{"formula": "a-InGaZnO4 (cooling rate 3 K/ps)", "case": "Zn atom (neighbours O at 1.91, 1.95 and 1.98 Å; nearest metal In at 2.95 Å; 2.08 Å from the defect) at an O vacancy (charge +1; the missing O was bonded to 1 Ga and 3 Zn; nearest metals Ga at 1.8 Å, Zn at 2.1 Å, Zn at 2.9 Å, Zn at 3.1 Å and Ga at 3.3 Å)", "xc": "LAK on r2SCAN geometries", "remark": "a learned potential made the glass; it may ionize in a larger cell; this form is never the stable one in HSE06", "s-projected atomic spin population (PAW sphere) [electrons]": 0.008, "p-projected spin density integrated over the atomic PAW sphere [electrons]": 0.010, "atomic d spin population ρd within the PAW radius [electrons]": 0.010}
{"formula": "gas-phase dissociation ZrCp2Me⁻ → ZrCp2⁻ + CH3", "xc": "ωB97M-V//ωB97X-D3(BJ)", "remark": "not checked against measurements; a ground state's spin is unsure", "dissociation energy at 0 K [eV]": 2.86}
{"formula": "SiBr4 adsorbed on the clean NiSi(010) surface, indexed in the Pnma setting with b shortest", "case": "coverage 0.89 per nm², reacted: split into SiBr3 (on Ni and Si) and Br (on Si), 1 Br-Si bond opened", "xc": "vdW-DF2", "remark": "not checked against measurements; the thin slab distorts; the surface is metastable, as it has a lower form; other products may be lower", "adsorption energy of the reacted state relative to the gas-phase molecule (negative if exothermic) [eV]": -1.55}
{"formula": "tetragonal (P42/nmc) HfO2 with In on 12.5% of the cation sites and compensating vacancies on 3.12% of the O sites", "case": "stress-free, one quasi-random Hf28In4O62 cell", "xc": "r²SCAN", "remark": "the same calculation in r2SCAN+rVV10 missed its lab check; the tetragonal cell is distorted, and is tetragonal only on average", "total energy relative to the ferroelectric orthorhombic phase (Pca21) [meV per formula unit]": 13.1}
{"formula": "zincblende GaAs", "sg": "F-43m, cubic", "case": "C interstitial defect (C_{i}), charge +1, spin 1/2, about C2v symmetry, nucleus: Ga with 4 As at 2.44 to 2.45 Å, 6.21 Å from the atom with the most spin, mean of 2 alike", "xc": "HSE06", "remark": "the isotropic part lacks core polarization", "gallium-69 hyperfine parameter along the principal axis of weakest coupling [MHz]": 10.0, "⁶⁹Ga principal hyperfine coupling constant (second largest in magnitude) [MHz]": 10.1, "gallium-69 hyperfine parameter along the principal axis of strongest coupling [MHz]": 11.3}
{"formula": "scission of surface-bound CH3C(C)CHC(CH3)CO into surface-bound CH3C(C)CHCCH3 and CO on Ru(0001)", "xc": "optB88-vdW//rev-vdW-DF2", "remark": "not checked against measurements", "reaction energy with each species adsorbed separately [eV]": -0.22}
{"formula": "HfSiO4 with an amorphous structure", "case": "reaction Hf-O + H2 → Hf-H + H-O of one molecule with one Hf-O bond, mean from a sample of 3 typical bonds", "xc": "r2SCAN on r2SCAN+rVV10 geometries", "remark": "the same calculation in r2SCAN+rVV10 missed its lab check on reaction energies; a learned potential made the glass; the search is unsure in glasses with a metal; at some sites the attacked bond doesn't fully break", "overall reaction energy from the free gas molecule and guest-free glass to the product (negative if downhill) [eV]": 1.47}
{"formula": "SiHI(ads) → SiH(ads) + I(ads) on Si-terminated tetragonal MoSi2(112)", "xc": "rev-vdW-DF2", "remark": "not checked against measurements; the surface itself rearranges", "reaction energy with each species adsorbed separately [eV]": -0.33}
{"formula": "SiO2 on relaxed Si0.5Ge0.5(001)", "case": "Si atom (bonded to 2 O at 1.62 to 1.65 Å, 1 Si at 2.28 Å and 1 Ge at 2.36 Å; 0.9 Å into the Si0.5Ge0.5 from the interface) in a stack", "xc": "HSE06 ΔSCF", "remark": "atoms' shifts narrowly missed their lab check; one small model of the interface; the alloy is an ordered stand-in; the frozen core made Si's shifts 12% too large in test molecules", "Si 2p binding energy shift relative to the average inside the Si0.5Ge0.5 layer [eV]": 1.44}
{"formula": "amorphous Si3N4 with surface densities of 4.3 NH2 and 4.3 NH per nm²", "case": "reaction Mo(CO)6 → MoC6O6(NH2)* (in which the surface's Si-N bond parts, with what it took from the surface in brackets) at a full inhibitor layer of benzenethiol (bound by PhSH + NH2* → C6H5S* + NH3; 3.4 per nm²), less one molecule per cell,, surface cell area 1.16 nm², p = 10 Pa", "xc": "transition-state theory on optB88-vdW//r2SCAN+rVV10", "remark": "not checked against measurements; its edge-sharing tetrahedra may be unusually reactive; one patch of a glass that a learned potential made; the slab has a lower form; with estimated vibrations", "log10 of the rate constant from the adsorbed state in s⁻¹ at 250 °C": -3.4}
{"formula": "gaseous ZrFCl⁻", "case": "doublet, anion of: chlorofluorozirconium", "xc": "r2SCAN-D4//ωB97X-D3(BJ)", "remark": "a ground state's spin is unsure", "ΔE_elec (quartet − doublet) [eV]": -0.04}
{"formula": "Si2H6 adsorbed on Ni-terminated δ-Ni2Si(100) (axes b < a < c)", "xc": "rev-vdW-DF2", "remark": "this method missed its lab check", "chemisorption or physisorption energy (negative if bound) [eV]": -3.00, "formation energy relative to SiH4(g) and H2(g) [eV]": -2.89}
{"formula": "HfZrO4", "sg": "Pc", "case": "Fe on Hf's site, an ordered alloy, in its lowest form at each charge", "xc": "HSE06", "remark": "not checked against measurements", "double acceptor level (-1/-2) above Ev [eV]": 3.38, "pressure dependence of the (-1/-2) level above EV, d(ET − EV)/dP [meV/GPa]": 27, "pressure dependence of the (-1/-2) level depth below EC, d(EC − ET)/dP [meV/GPa]": -16}
{"formula": "clean monoclinic HfO2(001) surface", "case": "C atom (bonded to H and 2 C) of intact adsorbed acetylacetone (enol), θ = 0.95 nm⁻²", "xc": "r2SCAN ΔSCF on r2SCAN+rVV10 geometries", "remark": "not checked against measurements; the surface is metastable, as it has a lower form; at best metastable, as a reacted form is lower; a bond of the surface opens", "C 1s binding energy shift relative to C bonded to H and 2 C in gas-phase acetylacetone [eV]": -0.73, "initial-state part of the C 1s shift (relative to C bonded to H and 2 C in gaseous Hacac) [eV]": 0.55, "final-state (screening) part of the C 1s shift (relative to C bonded to H and 2 C in gaseous Hacac) [eV]": -1.28}
{"formula": "N dopant at the O site of amorphous In-Ga-O with cation ratio In:Ga = 1:2", "case": "site: O, original neighbors: Ga 1.93 Å, Ga 1.95 Å, Ga 1.97 Å, In 2.15 Å, Fermi level: CBM, reference states: ½N2 and ½O2", "xc": "r²SCAN", "remark": "a learned potential made the glass; not checked against measurements, and a related check on crystals missed; one site in one model; may include the glass's own relaxation", "charged-state formation energy (q = -1) [eV]": 4.15}
{"formula": "HCl adsorbate on a bare silicon (100) substrate, p(2×2) buckled-dimer surface", "case": "coverage 0.85 per nm², reacted: split into Cl (on Si) and H (on Si), 1 Cl-H bond opened", "xc": "rev-vdW-DF2//r2SCAN+rVV10", "remark": "the same calculation in r2SCAN+rVV10 missed its lab check; other products may be lower", "adsorption energy of the reacted state relative to the gas-phase molecule (negative if exothermic) [eV]": -2.66}
{"formula": "Pt", "sg": "Fm-3m, cubic", "case": "free-standing [100] nanowire (d = 1.25 nm), longitudinal transport at 300 K, 32 atoms per period", "xc": "r2SCAN on rescaled PBEsol geometries", "remark": "not checked against measurements", "ballistic conductance Gb [G₀]": 20.1, "ballistic conductance per unit cross-sectional area [×10¹⁵ S/m²]": 1.25, "per-area ballistic conductance ratio (G/A)/(G/A)_bulk": 0.606, "conductivity normalised by its bulk value at the same constant τ": 0.296}
{"formula": "gaseous PH2(OMe)", "case": "name: methoxyphosphine", "xc": "CCSD(T)//ωB97X-D3(BJ)", "remark": "not checked against measurements", "IP_vert [eV]": 10.06, "adiabatic IP [eV]": 8.91}
{"formula": "an O vacancy with 2 La in place of Hf and Zr beside it near the interface of orthorhombic Hf0.5Zr0.5O2(100) on amorphous SiO2", "case": "0.3 Å into the orthorhombic Hf0.5Zr0.5O2 from interface 1", "xc": "HISS", "remark": "one site in one model; shallow levels aren't counted", "stable charge state with the Fermi level at the VBM of orthorhombic Hf0.5Zr0.5O2 [e]": 0.00, "lowest-energy charge state with the Fermi level at the conduction-band minimum of orthorhombic Hf0.5Zr0.5O2 [e]": -2}
{"formula": "surface reaction SiF3N(CH3)2_ads → N(CH3)2_ads + SiF3_ads at the Co/Si-terminated (100) surface of CoSi", "xc": "harmonic transition-state theory on RPBE//rev-vdW-DF2", "remark": "the saddle is mainly another motion than the bond's breaking", "base-10 logarithm of the reactive sticking coefficient at 300 °C": -14.4}
{"formula": "single titanium atom on free-standing graphene with a C monovacancy under a 2% biaxial tensile strain", "xc": "RPBE on r2SCAN+rVV10 geometries", "remark": "the same calculation in r2SCAN+rVV10 missed its lab check", "E_ads at the most favorable site, referenced to the isolated atom, positive for binding [eV]": 7.97, "relative energy of the permeation transition state (reference: isolated atom) [eV]": -4.44, "most favorable site energy, adatom on the perfect sheet as reference [eV]": -6.61, "energy difference between the penetration transition state and an adatom on the pristine sheet, positive if the transition state is higher [eV]": -3.09}
{"formula": "C2H5_ads on iridium (211)", "xc": "optB88-vdW//rev-vdW-DF2", "remark": "the same calculation in rev-vdW-DF2 missed its lab check", "formation energy relative to CH4(g) and H2(g) [eV]": 0.33}
{"formula": "β′-AuZn", "xc": "r2SCAN+SOC", "remark": "not checked against measurements; the lattice has imaginary phonons at 295 K in one or more functionals", "G/A (ballistic) across (001) [×10¹⁵ S/m²]": 0.898, "G/A (ballistic) across (110) [×10¹⁵ S/m²]": 0.882, "G/A (ballistic) across (111) [×10¹⁵ S/m²]": 0.918, "mean ballistic G/A, averaged over all planes [×10¹⁵ S/m²]": 0.894}
{"formula": "the reaction SiI* + H* → HI* + Si* on Si-terminated IrSi(011) (axes b < a < c)", "xc": "optB88-vdW//rev-vdW-DF2", "remark": "not checked against measurements; an adsorbate has partly split", "reaction energy with each species adsorbed separately [eV]": 1.19}